crystal & symmetry & case & theory & remark & result \\
\hline
calcium lead chloride CaPbCl$_4$ & No. 12 & - & DFT-LDA & - & calculated energy band gap 3.4 eV \\
elemental chlorine (Cl) & No. 64 & - & r²SCAN & - & electron band mass 3.52 m₀ \\
As1 Cl2 F1 & No. 8 & P = 2 GPa & optB88-vdW & - & reciprocal of the direction-averaged inverse hole effective mass 1.413 m₀ \\
copper indium tin selenide CuInSnSe$_4$ & No. 74 & - & WC & - & D(E) averaged from about 0.4 eV below to about 0.4 eV above E$_F$ 0.300 states/eV per atom \\
magnesium vanadium oxide MgVO$_3$ & No. 63 & -1% isotropic strain within the (010) plane & r²SCAN & - & magnetic moment per atom 0.2 μ_B/atom \\
cobalt platinum palladium silicide CoPtPd$_2$Si$_5$ & No. 156 & under uniaxial strain of +1.5% in the [0001] direction & r²SCAN & - & cell length a 3.715 Å; lattice constant c 11.51 Å; density 7.327 g/cm3; average nearest-neighbor distance ⟨d$_{NN}$⟩ 2.353 Å; distance from cobalt to the closest atom in its first coordination shell 2.160 Å; longest Co–neighbour distance in the first coordination sphere 2.656 Å \\
Al5PtNi2 & I4/mmm & - & GGA-PBEsol & - & D(E) averaged from about 0.2 eV below to about 0.2 eV above E$_F$ 0.259 states/eV per atom \\
S2 Sc2 Se1 & No. 71 & shear strain of +1.5% between the [001] and [100] directions & GLLB-SC & - & reciprocal of the direction-averaged inverse hole effective mass 0.402 m₀ \\
Hf3Nb2Pt & Cmmm & - & SG4 & doubtful: it includes the strain energy of another functional's geometry & heat of formation -0.3 eV/atom \\
intermetallic W$_2$Ir$_3$Co$_3$ & No. 187 & - & mBEEF & doubtful: it includes the strain energy of another functional's geometry & heat of formation -0.2 eV/atom \\
SiGe8C7 & P3m1 & - & MS1 & doubtful: it includes the strain energy of another functional's geometry & heat of formation 0.6 eV/atom \\
C$_5$H$_4$N$_2$Se$_2$ & No. 11 & -1% isotropic strain within the (010) plane & HSE06+D3(BJ) & - & volume 11 Å^3/atom \\
nickel aluminum selenide Ni$_5$AlSe$_2$ & No. 139 & +2.25% isotropic strain within the (001) plane & r²SCAN+D3(BJ) & - & cell length a 3.617 Å; lattice constant c 17.68 Å; density 6.868 g/cm3; average nearest-neighbor distance ⟨d$_{NN}$⟩ 2.349 Å; distance from aluminum to the closest atom in its first coordination shell 2.482 Å; longest Al–neighbour distance in the first coordination sphere 2.558 Å \\
ordered W$_{0.75}$Mo$_{0.25}$O$_3$ & No. 8 & - & DFT-LDA & doubtful: it includes the strain energy of another functional's geometry & heat of formation -2.5 eV/atom \\
intermetallic Ta$_2$TiCo$_9$ & No. 160 & - & revTPSS & - & D(E) averaged from about 0.4 eV below to about 0.4 eV above E$_F$ 1.118 states/eV per atom \\
CsCaClBr2 & Cmcm & - & r²SCAN & - & reciprocal of the direction-averaged inverse hole effective mass 1.223 m₀; polycrystalline shear modulus in the Voigt-Reuss-Hill approximation 10.35 GPa; VRH Young's modulus 26.72 GPa; Poisson's ratio (Hill) 0.291; longitudinal sound velocity v$_l$ (polycrystalline) 3.163 km/s \\